| Formula | Symmetry | System | Method | Result |
|---|---|---|---|---|
| Al2NAs | Pmn21 | - | PBE | volume 15.7 Å³/atom |
| tetragonal Hf2N2O | #139 | - | r²SCAN | formation energy -2.54 eV/atom |
| tetragonal barium strontium hafnium oxide BaSrHf2O6 | #123 | biaxially strained by -1.5% in the (001) plane | PBEsol | energy relative to the unstrained cell 8.807 meV/atom; mean in-plane stress, positive in tension -6.671 GPa |
| Sn2GeCdO4 | - | freestanding sheet, using the Sn2GeZnO4 cell parameters | r²SCAN | lowest optical phonon at the zone centre (negative if imaginary) -151.4 cm⁻¹ |